First-principles data

* MoW3Te8 [Imm2, No. 44], under uniaxial strain of -0.75% in the [001] direction: rev-vdW-DF2 E_strained − E_unstrained 0.588 meV atom⁻¹, σ (uniaxial, tension positive) -0.953 GPa
* Sc4InN5 [I4/m, No. 87], -0.8% (100) biaxial strain: PET-OMat-S+D3(BJ) (machine-learned potential) E_strained − E_unstrained 2.009 meV atom⁻¹, average in-plane normal stress (+ tensile, − compressive) -3.537 GPa
* MnO [R-3m], +2% uniaxial strain along [11-20]: rigid-ion Morse (force field) (remark: doubtful) E_strained − E_unstrained 2.501 meV atom⁻¹, σ (uniaxial, tension positive) 3.618 GPa
* SnGeSi4N8 [Pm, No. 6], +2.4% (001) biaxial strain: DFT-PBE (remark: doubtful) E_strained − E_unstrained 13.10 meV atom⁻¹
* Zn3InAlO6 [R3m, No. 160], +1% (0001) biaxial strain: PET-OMat-S (machine-learned potential) E_strained − E_unstrained 1.768 meV atom⁻¹, average in-plane normal stress (+ tensile, − compressive) 2.329 GPa
* PSe [P-3m1, No. 164], under uniaxial strain of +0.75% in the [11-20] direction: PBE+D3(BJ) E_strained − E_unstrained 0.345 meV atom⁻¹, σ (uniaxial, tension positive) 0.782 GPa
* C15 HfCo2 [Fd-3m, No. 227], under uniaxial strain of +2% in the [001] direction: PET-OMat-S (machine-learned potential) E_strained − E_unstrained 2.607 meV atom⁻¹, σ (uniaxial, tension positive) 3.080 GPa
* KLaSn2O6 [P4/mmm, No. 123], under biaxial strain of +1.6% in the (100) plane, other dimensions fixed: MACE-MPA-0 (machine-learned potential) E_strained − E_unstrained 7.512 meV atom⁻¹, average in-plane normal stress (+ tensile, − compressive) 5.177 GPa
* Ba3Ti2SnO9 [Cmmm], +2.4% uniaxial strain along [100], other dimensions held: SevenNet-0 (machine-learned potential) E_strained − E_unstrained 6.699 meV atom⁻¹, σ (uniaxial, tension positive) 6.380 GPa
* Mo4SSe7 [P3m1, No. 156], -1.2% (0001) biaxial strain: GFN1-xTB (tight binding) (remark: doubtful: it relaxed to a cell whose proportions differ from the given one's by over 8%) E_strained − E_unstrained 2.849 meV atom⁻¹, average in-plane normal stress (+ tensile, − compressive) -1.954 GPa
* SnS2 [I4/m], +0.75% uniaxial strain along [001]: DFT-PBEsol E_strained − E_unstrained 0.359 meV atom⁻¹, σ (uniaxial, tension positive) 0.586 GPa
* GeBiSb3Te7 [P3m1, No. 156], -2.4% (0001) biaxial strain: rev-vdW-DF2 E_strained − E_unstrained 8.156 meV atom⁻¹, average in-plane normal stress (+ tensile, − compressive) -1.751 GPa
* barium monoferrite (BaFe2S4), under uniaxial strain of +2% in the [100] direction: CHGNet 0.3.0 (machine-learned potential) E_strained − E_unstrained 0.117 meV atom⁻¹, σ (uniaxial, tension positive) 0.098 GPa
* InGaAlN3 [P3m1, No. 156], -1.5% (0001) biaxial strain: PET-MAD-S 1.6+D3(BJ) (machine-learned potential) E_strained − E_unstrained 6.560 meV atom⁻¹, average in-plane normal stress (+ tensile, − compressive) -5.880 GPa
* Co2HfSi2 [I4/mmm, No. 139], under uniaxial strain of +2.4% in the [001] direction: PET-OMAD-S (machine-learned potential) E_strained − E_unstrained 5.622 meV atom⁻¹, σ (uniaxial, tension positive) 5.884 GPa
* 8H-silicon carbide [P63mc, No. 186], under uniaxial strain of -3% in the [0001] direction: PET-OMAD-S (machine-learned potential) E_strained − E_unstrained 15.29 meV atom⁻¹, σ (uniaxial, tension positive) -15.84 GPa